Calculated properties

compound  space group  system  theory  remark  result
FeRh4ZnSn2  P4/mmm  -  r²SCAN  not the ground state  density of electronic states g(E) within roughly 0.2 eV on either side of the Fermi level 0.460 states/eV per atom; spin polarization near E_F -48.13 %; largest single-site spin moment (m_max) 3.410 μ_B; atomic orbital magnetic moment (most magnetic element) 0.067 μ_B
Nd2MnIr4As3  P-4m2  -  PBEsol+SOC  -  density of electronic states g(E) within roughly 0.2 eV on either side of the Fermi level 1.962 states/eV per atom; largest single-site spin moment (m_max) 2.949 μ_B; maximum absolute m_orb over all atomic sites 2.798 μ_B
Y2WMoGe2C  Cm, no. 8  +3% strain along [001], no Poisson relaxation  GGA-PBEsol  doubtful: the average over energy may be far from the value at the Fermi level itself, and can even change the other way  density of electronic states g(E) within roughly 0.2 eV on either side of the Fermi level 0.282 states/eV per atom
Hf2AuAs4  P-4m2  -  r²SCAN  -  density of electronic states g(E) within roughly 0.2 eV on either side of the Fermi level 0.173 states/eV per atom
Ti5Mo4Co  P4/mmm, no. 123  -  SOGGA  -  density of electronic states g(E) within roughly 0.2 eV on either side of the Fermi level 1.307 states/eV per atom; spin polarization near E_F -1.79 %; largest single-site spin moment (m_max) 0.484 μ_B
Nb4W2CoNi  R-3m, no. 166  -1% (0001) biaxial strain  optPBE-vdW  -  density of electronic states g(E) within roughly 0.2 eV on either side of the Fermi level 0.884 states/eV per atom; spin polarization near E_F 18.00 %; largest single-site spin moment (m_max) 0.972 μ_B
Ga2Al2N3P  R3m  -1% biaxial strain in the (0001) plane  GGA-PBEsol  -  density of electronic states g(E) within roughly 0.2 eV on either side of the Fermi level 0.132 states/eV per atom; elastic strain energy 1.758 meV atom⁻¹; mean biaxial stress (tension positive) -2.129 GPa
TaPd2Cu  I4/mmm, no. 139  -  SCAN+rVV10  -  density of electronic states g(E) within roughly 0.2 eV on either side of the Fermi level 0.445 states/eV per atom; average Fermi velocity 2.776 10⁵ m/s
ZrTaNi2Ge4  P4mm, no. 99  [001]–[100] shear strain: +1.2%  GGA-PBEsol  -  density of electronic states g(E) within roughly 0.2 eV on either side of the Fermi level 0.752 states/eV per atom; elastic strain energy 0.747 meV atom⁻¹; shear stress σ_s 1.314 GPa
Mg2HfBiO6  R3, no. 146  under biaxial strain of +2.4% in the (0001) plane, other dimensions fixed  GGA-PBEsol  -  density of electronic states g(E) within roughly 0.2 eV on either side of the Fermi level 0.478 states/eV per atom; elastic strain energy 13.90 meV atom⁻¹; mean biaxial stress (tension positive) 7.827 GPa
BaZnPb2  I4/mmm, no. 139  +1.5% [110] uniaxial strain  LDA  -  density of electronic states g(E) within roughly 0.2 eV on either side of the Fermi level 0.509 states/eV per atom
Sc6MnGeN  F-43m, no. 216  -  MS-B86bl  -  density of electronic states g(E) within roughly 0.2 eV on either side of the Fermi level 0.834 states/eV per atom; spin polarization near E_F -65.40 %; largest single-site spin moment (m_max) 3.965 μ_B
Sr5Cd  P4/mmm, no. 123  -  HSE  -  density of electronic states g(E) within roughly 0.2 eV on either side of the Fermi level 1.039 states/eV per atom
AgPd2Zn  P4/mmm, no. 123  relaxed from P4/mmm  HSE  -  density of electronic states g(E) within roughly 0.2 eV on either side of the Fermi level 0.196 states/eV per atom; shear modulus (VRH average) 44.54 GPa; VRH Young's modulus 119.9 GPa; E − E(Fm-3m) -47.96 meV atom⁻¹; Hill-averaged Poisson ratio 0.346; isotropic aggregate V_P 4.239 km s⁻¹
TiVN2  R-3m, no. 166  -1.5% (0001) biaxial strain  GGA-PBEsol  -  density of electronic states g(E) within roughly 0.2 eV on either side of the Fermi level 0.575 states/eV per atom; elastic strain energy 7.325 meV atom⁻¹; mean biaxial stress (tension positive) -8.664 GPa
VCrPt6  P4/mmm  -1.5% biaxial strain in the (001) plane  BEEF-vdW  -  density of electronic states g(E) within roughly 0.2 eV on either side of the Fermi level 1.004 states/eV per atom; spin polarization near E_F 52.12 %; largest single-site spin moment (m_max) 3.130 μ_B; elastic strain energy 6.952 meV atom⁻¹; mean biaxial stress (tension positive) -4.968 GPa
Ag3SF2  Immm, no. 71  -  r2SCAN+rVV10  -  density of electronic states g(E) within roughly 0.2 eV on either side of the Fermi level 0.297 states/eV per atom
V6MoFe  Cmmm  -  GGA-PBEsol  -  density of electronic states g(E) within roughly 0.2 eV on either side of the Fermi level 1.065 states/eV per atom; E − E(P4/mmm) -2.23 meV atom⁻¹
Ni3P2  P-4m2, no. 115  constrained to the Rh3P2 lattice  r²SCAN  -  density of electronic states g(E) within roughly 0.2 eV on either side of the Fermi level 0.731 states/eV per atom
Zn2Pd3Pt3  Pmmm  -  HSE  -  density of electronic states g(E) within roughly 0.2 eV on either side of the Fermi level 0.618 states/eV per atom
Cu3In2Ag  Amm2  -  vdW-DF-C09  -  density of electronic states g(E) within roughly 0.2 eV on either side of the Fermi level 0.248 states/eV per atom
Ta5CN4  R-3m, no. 166  3 GPa  SOGGA11  -  density of electronic states g(E) within roughly 0.2 eV on either side of the Fermi level 0.351 states/eV per atom
MnFeGe  Pmmn, no. 59  +2.4% (001) biaxial strain  SCAN+rVV10  -  density of electronic states g(E) within roughly 0.2 eV on either side of the Fermi level 0.479 states/eV per atom; spin polarization near E_F -35.76 %; largest single-site spin moment (m_max) 3.235 μ_B
MoTaS2Se2  P-6m2  -1.6% biaxial strain in the (0001) plane  rVV10  -  density of electronic states g(E) within roughly 0.2 eV on either side of the Fermi level 0.480 states/eV per atom
Pt2Si  Fm-3m, no. 225  -  r²SCAN  -  density of electronic states g(E) within roughly 0.2 eV on either side of the Fermi level 0.562 states/eV per atom; average Fermi velocity 5.289 10⁵ m/s
Mn2CoMg  F-43m, no. 216  constrained to the Mn2CoAl lattice  WC  doubtful  density of electronic states g(E) within roughly 0.2 eV on either side of the Fermi level 1.117 states/eV per atom; average Fermi velocity 1.499 10⁵ m/s; spin polarization near E_F 85.14 %; largest single-site spin moment (m_max) 2.251 μ_B
Au6InSb  Pmm2  +1.5% uniaxial strain along [100]  LDA  doubtful: the k-mesh, or the interpolation on it, may be too coarse  density of electronic states g(E) within roughly 0.2 eV on either side of the Fermi level 0.302 states/eV per atom
Sc6C2N  C2/m  -  GGA-PBEsol  -  density of electronic states g(E) within roughly 0.2 eV on either side of the Fermi level 0.703 states/eV per atom
Nb3CrC3  R3m, no. 160  +0.75% (0001) biaxial strain  r²SCAN  -  density of electronic states g(E) within roughly 0.2 eV on either side of the Fermi level 0.295 states/eV per atom; elastic strain energy 2.321 meV atom⁻¹; mean biaxial stress (tension positive) 4.304 GPa
Ca2PdCuP2  P-6m2, no. 187  -1% (0001) biaxial strain  GGA-PBEsol  -  density of electronic states g(E) within roughly 0.2 eV on either side of the Fermi level 0.208 states/eV per atom; elastic strain energy 3.181 meV atom⁻¹; mean biaxial stress (tension positive) -2.683 GPa
ordered Zr0.5Ti0.5PdCuAl  P-4m2, no. 115  -  HSE  -  density of electronic states g(E) within roughly 0.2 eV on either side of the Fermi level 0.295 states/eV per atom
PbGe8C  R3m, no. 160  -  LDA  doubtful: the k-mesh, or the interpolation on it, may be too coarse  density of electronic states g(E) within roughly 0.2 eV on either side of the Fermi level 0.110 states/eV per atom